{"formula": "the reaction Ir(hfac)(CO)2* → Ir(hfac)(CO)* + CO* on Ir(111) precovered with 4.3 C2H5 per nm²", "case": "1.61 nm² cell, hfac: hexafluoroacetylacetonate", "xc": "rev-vdW-DF2", "Ir-C bond length in the transition state (breaking bond) [Å]": 2.86, "modulus of the imaginary harmonic frequency of the transition structure on a rigid slab [cm⁻¹]": 112, "net atomic Bader charges summed over the adsorbate in the transition state [e]": -0.58, "zero-point energy contribution to the forward activation barrier [eV]": -0.02}
{"formula": "the reaction Ir(cyclo[CCHCHCHCH])* → Ir* + cyclo[CCHCHCHCH]* on Si-terminated IrSi(011) (axes b < a < c) precovered with 15.3 Si per nm²", "case": "1.57 nm² cell", "xc": "rev-vdW-DF2", "remark": "the saddle has no imaginary mode on a rigid slab; the layer is metastable", "Ir-C bond length in the transition state (breaking bond) [Å]": 3.02, "net atomic Bader charges summed over the adsorbate in the transition state [e]": -2.36, "zero-point energy contribution to the forward activation barrier [eV]": -0.04}